C3H6N8 (space group P-1), at 0.5 GPa by HSE06+D3(BJ) => calculated band gap 5.3 eV
CaAu5Ge2 (space group Immm) by DFT-HSE06 => calculated band gap 0.0 eV